We ran r²SCAN on HfFe2Si2 in Pbcm, No. 57 and found that its minimum matching area on MgO(001) within 2% lattice mismatch is 221 Å² and its strain ε at the optimal simple lattice match with MgO(001) is 15.8 %. We ran r²SCAN on LuFe4Ge2 in Pnnm and found that its minimum matching area on MgO(001) within 2% lattice mismatch is 133 Å² and its strain ε at the optimal simple lattice match with MgO(001) is 10.5 %.